Simulation summary

## GaSb$_{2}$Ti$_{6}$ [P$\bar{6}$2m, No. 189]
r2SCAN results
C$_{abs}$/V of a small sphere in water (400–700 nm): 15 μm²/μm³
C$_{abs}$/V of a small sphere in water (700–1350 nm): 4.6 μm²/μm³

## Nb$_{2}$Se$_{9}$ [C2/c, No. 15]
r2SCAN+rVV10 results
mean Bader basin volume V$_{Bader}$ of Nb: 13.0 Å^3
mean Bader basin volume V$_{Bader}$ of Se: 28.5 Å^3